DFT results

At the DFT (r2SCAN) level, Sr₃Ti₃O₈ (space group P4/mmm, #123) shows a B0 of 150 GPa.